harmonic transition-state theory on rev-vdW-DF2 gives the reaction Ru(cymene)(chd)* + O* → Ru(cyclo[C(CH(CH3)2)CHCHC(CH2)CHCH])(chd)* + OH* on Ru(0001) precovered with 5.0 O per nm² (1.59 nm² cell, chd: 1,3-cyclohexadiene, cymene: p-cymene) (remark: this method missed its lab check on clean surfaces' barriers; may be too fast, as any rise to the separated fragments isn't counted) a log10 of the forward rate constant in s⁻¹ at 200 °C, per site at unit coverages of 0.4, a log10 of the forward rate constant in s⁻¹ at 300 °C, per site at unit coverages of 2.6 and a log10 of the forward rate constant in s⁻¹ at 400 °C, per site at unit coverages of 4.1. harmonic transition-state theory on r²SCAN+rVV10//rev-vdW-DF2 gives the reaction CH3C(CH)(O)O* + O* → CH3C(C)(O)O* + OH* on Ir(100) (remark: the same calculation in rev-vdW-DF2 missed its lab check on barriers) a log10 of the forward rate constant in s⁻¹ at 200 °C, per site at unit coverages of 5.9, a log10 of the forward rate constant in s⁻¹ at 300 °C, per site at unit coverages of 7.2, a log10 of the forward rate constant in s⁻¹ at 400 °C, per site at unit coverages of 8.0 and a log10 of the reverse rate constant in s⁻¹ at 300 °C, per site at unit coverages of 7.4. harmonic transition-state theory on rev-vdW-DF2 gives the dissociation of adsorbed Al(CH3CH(CH2)CH3)(CH2CHCH2) into adsorbed Al(CH3CH(CH2)CH3) and CH2CHCH2 on Al-terminated Ni2Al3(10-11) (remark: this method missed its lab check on barriers; the saddle has no imaginary mode on a rigid slab; the barrier may be too low, as DFT didn't follow the whole path) a log₁₀ of the forward rate constant k_f (s⁻¹) at 200 °C of 11.1, a log₁₀ of the forward rate constant k_f (s⁻¹) at 300 °C of 11.3, a log₁₀ of the forward rate constant k_f (s⁻¹) at 400 °C of 11.5 and a log10 of the reverse rate constant in s⁻¹ at 300 °C, per site at unit coverages of 5.9. harmonic transition-state theory on r²SCAN+rVV10//rev-vdW-DF2 gives the reaction Ru(CO)5* → Ru(CO)4* + CO* on Al-terminated RuAl(100) precovered with 3.1 CH3CH(CH2)CH3 per nm² (1.61 nm² cell) (remark: the same calculation in rev-vdW-DF2 missed its lab check on clean surfaces' barriers; may be too fast, as any rise to the separated fragments isn't counted) a log₁₀ of the forward rate constant k_f (s⁻¹) at 200 °C of 3.1, a log₁₀ of the forward rate constant k_f (s⁻¹) at 300 °C of 4.9, a log₁₀ of the forward rate constant k_f (s⁻¹) at 400 °C of 6.2 and a log10(reaction probability per collision from the gas) at 300 °C, site blocking by the layer ignored of 0.0. harmonic transition-state theory on r²SCAN+rVV10//rev-vdW-DF2 predicts that the reaction NiCp(NO)* → Ni(NO)* + (Cp)* on Ni-terminated δ-Ni2Si(100) (axes b < a < c) precovered with 2.9 N(CH3)2 per nm² (1.05 nm² cell) (remark: the same calculation in rev-vdW-DF2 missed its lab check on clean surfaces' barriers; the layer rearranges into a higher form than its reference, and a lower one may exist; an adsorbate's ring lies on the surface, and has nearly left its metal; the barrier may be too high, as the path starts above the reactants' lowest state; a lower path, on which other bonds change too, may exist; may be too fast, as any rise to the separated fragments isn't counted) has a log₁₀ of the forward rate constant k_f (s⁻¹) at 200 °C of -1.3, a log₁₀ of the forward rate constant k_f (s⁻¹) at 300 °C of 1.3 and a log₁₀ of the forward rate constant k_f (s⁻¹) at 400 °C of 3.2. harmonic transition-state theory on optB88-vdW//rev-vdW-DF2 predicts that the reaction Al(CH3)* → Al* + CH3* on Al-terminated D023-ZrAl3(110) (remark: the same calculation in rev-vdW-DF2 missed its lab check on barriers) has a log₁₀ of the forward rate constant k_f (s⁻¹) at 200 °C of 3.6, a log₁₀ of the forward rate constant k_f (s⁻¹) at 300 °C of 5.1, a log₁₀ of the forward rate constant k_f (s⁻¹) at 400 °C of 6.1 and a log10 of the reverse rate constant in s⁻¹ at 300 °C, per site at unit coverages of 6.1. harmonic transition-state theory on rev-vdW-DF2 predicts that the reaction Mo(CH2CHCH2)Cp(CO)2* → MoCp(CO)2* + CH2CHCH2* on Mo(321) (remark: this method missed its lab check on barriers; an adsorbate's ring lies on the surface, and has nearly left its metal; DFT didn't follow the whole path) has a log₁₀ of the forward rate constant k_f (s⁻¹) at 200 °C of 6.8, a log₁₀ of the forward rate constant k_f (s⁻¹) at 300 °C of 7.9 and a log₁₀ of the forward rate constant k_f (s⁻¹) at 400 °C of 8.7. harmonic transition-state theory on rev-vdW-DF2 gives Si(CH3)(OC(CH3)(CHC(CH3)(O)))* → SiOC(CH3)(CHC(CH3)(O))* + CH3* on Pt(111) (remark: this method missed its lab check on barriers; the barrier may be too low, as DFT didn't follow the whole path) a log₁₀ of the forward rate constant k_f (s⁻¹) at 200 °C of -1.9, a log₁₀ of the forward rate constant k_f (s⁻¹) at 300 °C of 0.5, a log₁₀ of the forward rate constant k_f (s⁻¹) at 400 °C of 2.3 and a log10 of the reverse rate constant in s⁻¹ at 300 °C, per site at unit coverages of 5.4. harmonic transition-state theory on RPBE//rev-vdW-DF2 gives the reaction Rh(CH2CHCHCH2)(Cp)* + O* → Rh(CH2CHCHCH2)* + cyclo[CH(O)CHCHCHCH]* on Rh(211) (remark: the path may rise further; a much lower path may exist; only an estimate, as no saddle converged) a log10 of the forward rate constant in s⁻¹ at 200 °C, per site at unit coverages of -19.7, a log10 of the forward rate constant in s⁻¹ at 300 °C, per site at unit coverages of -14.2, a log10 of the forward rate constant in s⁻¹ at 400 °C, per site at unit coverages of -10.4 and a log10 of the reverse rate constant in s⁻¹ at 300 °C, per site at unit coverages of -18.2. harmonic transition-state theory on r²SCAN+rVV10//rev-vdW-DF2 predicts that the reaction SiHCl3* → SiHCl2* + Cl* on Ni/Si-terminated NiSi(111) precovered with 1.7 CH2CHCH2 per nm² (1.16 nm² cell) (remark: the same calculation in rev-vdW-DF2 missed its lab check on clean surfaces' barriers; the saddle is mainly another motion than the bond's breaking) has a log₁₀ of the forward rate constant k_f (s⁻¹) at 200 °C of 10.2, a log₁₀ of the forward rate constant k_f (s⁻¹) at 300 °C of 10.4, a log₁₀ of the forward rate constant k_f (s⁻¹) at 400 °C of 10.6 and a log10 of the reverse rate constant in s⁻¹ at 300 °C, per site at unit coverages of -3.8. harmonic transition-state theory on RPBE//rev-vdW-DF2 predicts that the reaction SiCl3CH2CHCH2* → SiCl2CH2CHCH2* + Cl* on Co/Si-terminated CoSi2(110) has a log₁₀ of the forward rate constant k_f (s⁻¹) at 200 °C of 4.8, a log₁₀ of the forward rate constant k_f (s⁻¹) at 300 °C of 6.1, a log₁₀ of the forward rate constant k_f (s⁻¹) at 400 °C of 7.0, a log10 of the reverse rate constant in s⁻¹ at 300 °C, per site at unit coverages of 0.1 and a base-10 logarithm of the reactive sticking coefficient at 300 °C of -13.5. harmonic transition-state theory on rev-vdW-DF2 predicts that the reaction ZrF* + H* → Zr* + HF* on Si-terminated ZrSi2(021) (axes c < a < b) (remark: this method missed its lab check on barriers; the saddle is only one stage's, and another may be higher; DFT didn't follow the whole path) has a log10 of the forward rate constant in s⁻¹ at 200 °C, per site at unit coverages of -15.1, a log10 of the forward rate constant in s⁻¹ at 300 °C, per site at unit coverages of -10.1, a log10 of the forward rate constant in s⁻¹ at 400 °C, per site at unit coverages of -6.5 and a log10 of the reverse rate constant in s⁻¹ at 300 °C, per site at unit coverages of 12.1. harmonic transition-state theory on r²SCAN+rVV10//rev-vdW-DF2 predicts that the surface reaction SiHCl3_ad → SiCl3_ad + H_ad on Si-terminated WSi2(112) (tetragonal phase) in the presence of 6.4 coadsorbed Br per nm² (1.24 nm² cell) (remark: the same calculation in rev-vdW-DF2 missed its lab check on clean surfaces' barriers; the surface itself rearranges; the layer has a lower arrangement that the search missed; the barrier may be too high, as the path starts above the reactants' lowest state; the layer rearranges into a higher form than its reference, and a lower one may exist; may be too fast, as any rise to the separated fragments isn't counted) has a log₁₀ of the forward rate constant k_f (s⁻¹) at 200 °C of -5.2, a log₁₀ of the forward rate constant k_f (s⁻¹) at 300 °C of -2.2 and a log₁₀ of the forward rate constant k_f (s⁻¹) at 400 °C of -0.1. harmonic transition-state theory on rev-vdW-DF2 gives the reaction Al(N(CH3)2)2(Cp)* → Al(N(CH3)2)2* + (Cp)* on Al/Cu-terminated θ-CuAl2(101) (remark: this method missed its lab check on barriers; the surface itself rearranges; the saddle has no imaginary mode on a rigid slab) a log₁₀ of the forward rate constant k_f (s⁻¹) at 200 °C of 10.0, a log₁₀ of the forward rate constant k_f (s⁻¹) at 300 °C of 10.6 and a log₁₀ of the forward rate constant k_f (s⁻¹) at 400 °C of 11.0. harmonic transition-state theory on r²SCAN+rVV10//rev-vdW-DF2 gives Al(N(CH3)2)F(ad) dissociation to AlF(ad) + N(CH3)2(ad) over NiAl(100) with Al termination (remark: the same calculation in rev-vdW-DF2 missed its lab check on barriers) a log₁₀ of the forward rate constant k_f (s⁻¹) at 200 °C of 3.0, a log₁₀ of the forward rate constant k_f (s⁻¹) at 300 °C of 4.8, a log₁₀ of the forward rate constant k_f (s⁻¹) at 400 °C of 6.1 and a log10 of the reverse rate constant in s⁻¹ at 300 °C, per site at unit coverages of 3.6. harmonic transition-state theory on rev-vdW-DF2 gives the reaction Sc(cyclo[CCHCHCHCH])* → Sc* + cyclo[CCHCHCHCH]* on Sc/Si-terminated ScSi(010) (axes c < a < b) (remark: this method missed its lab check on barriers; the saddle has no imaginary mode on a rigid slab; DFT didn't follow the whole path) a log₁₀ of the forward rate constant k_f (s⁻¹) at 200 °C of -5.9, a log₁₀ of the forward rate constant k_f (s⁻¹) at 300 °C of -2.7, a log₁₀ of the forward rate constant k_f (s⁻¹) at 400 °C of -0.4 and a log10 of the reverse rate constant in s⁻¹ at 300 °C, per site at unit coverages of 9.4.